Computed values

At the r2SCAN on r2SCAN+rVV10 geometries level, a Cl atom (bonded to Zr; one of 4 alike) of intact adsorbed ZrCl4 on amorphous SiO2 with 4.1 F per nm² (coverage 0.69 per nm²) (remark: one small patch, and a learned potential made the glass; the surface is metastable, as it has a lower form) shows a ground-state q_Bader(Cl) of -0.57 e, a Q_Bader of Cl (final state, incl. core-hole charge) of 0.10 e, an adsorbate's uptake of Bader electrons in response to core ionisation (overstates the charge transfer) of 0.05 and a range (max − min) of Cl 2p3/2 shifts over like atoms in the initial-state approximation of 0.13 eV.